Q: What does DFT (r2SCAN) give for HgSO<sub>4</sub> (mercuric sulfate) [Pmn2<sub>1</sub>]?
A: The theoretical density is 6.39 g/cm³, the signed distance to the hull of all other phases (positive above) is -65 meV/atom and the cohesive energy is 3.60 eV/atom.
In the lab, it shows a density of 6.47 g/cm³ (orthorhombic, 298 K).

Task: estimate the DFT (r2SCAN) result for CdBeS<sub>2</sub> [F-43m].
Answer: theoretical density 3.90 g/cm³, signed distance to the hull of all other phases (positive above) 159 meV/atom and cohesive energy 3.55 eV/atom